Simulation summary

compound & case & method & remark & result \\
\hline
Si$_{0.5}$Ge$_{0.5}$(100)-(2×1):H surface with one H bonded to each dimer atom & recoil ejection of GeH from the surface, kick 25° from the outward normal at a random open azimuth to the group GeH as a whole, which has 2 Ge-Ge and 1 Ge-Si bonds to the surface and whose Ge lies 1.45 Å below the highest atom, 1.22 nm² cell at 0 K & HSE06 on r2SCAN geometries & not checked against measurements & energy to remove a neutral GeH fragment to infinity without any relaxation 6.12 eV \\
one Ca atom on free-standing pristine monolayer 1T-PtSe2 & at the transition state for passing through & r2SCAN+rVV10 & - & vertical distance from the sheet midplane 0.00 Å; q$_{Bader}$(Ca) 1.42 e; Ca magnetic moment (Hirshfeld) 0.00 Bohr magnetons; total spin magnetic moment 0 Bohr magnetons; closest Ca–Pt distance 2.67 Å; closest Ca–Se distance 2.82 Å \\